Simulation summary

r²SCAN+DMFT at 600 K with a fixed double counting run on Ni6Rh7 (#166) (remark: with mostly assumed scattering) finished: κ_e(600 K) from paramagnetic DMFT = 39.8 W/m·K
r²SCAN+DMFT at 600 K with a fixed double counting run on Co9Ge4B2 (I-42m) (remark: with mostly assumed scattering) finished: κ_e(600 K) from paramagnetic DMFT = 16.3 W/m·K
r²SCAN+DMFT at 600 K with a fixed double counting run on Tc3Ru (#221) (remark: with mostly assumed scattering) finished: κ_e(600 K) from paramagnetic DMFT = 167.2 W/m·K